With rev-vdW-DF2, we obtain for the reaction OCFO* → CO2* + F* on Ir(100) (remark: the saddle is mainly another motion than the bond's breaking) a breaking C-F bond distance at the TS of 1.40 Å, a ν‡ (magnitude of the imaginary frequency, fixed slab) of 69 cm⁻¹, a q_Bader(ads) at the TS of -0.59 e and a ΔZPE‡ (forward) of -0.04 eV.